RbBe3MnF9 (P-6c2): theory against experiment

Lattice constant c
- calculated, PBE+U: 9.988 Å
- experiment: 9.855 Å (benitoite type, powder)

Lattice constant a
- calculated, PBE+U: 6.872 Å
- experiment: 6.784 Å (benitoite type, powder)